First-principles data

Calculations on the reaction GeH3* → GeH2* + H* (decomposition of an adsorbed fragment; the group's H moves to a surface Si atom that is bonded to its site, and its Ge atom bonds to a surface Si atom that is bonded to its site) at neighbouring atoms of two dimers in one row (Si-GeH3 and Si-H) on (001)-(2×1) surface of Si, clean away from the reaction site (surface cell area 2.36 nm²) with r2SCAN+rVV10 (remark: a state with two lone dangling bonds may have a lower, spin-polarized form; the path was followed in a higher electronic state) yield a new H-Si bond length in the product of 1.50 Å and a new Ge-Si bond length in the product of 2.38 Å. With r2SCAN+rVV10, we obtain for the reaction Cl* + Ge2H6 → H* + GeH2(GeH3)Cl on Cl-terminated Si₀.₅Ge₀.₅(100)-(2×1) (one Cl per dimer atom) (1.22 nm² surface unit cell) (remark: one random arrangement of the alloy) a newly formed H-Si bond length in the product of 1.49 Å.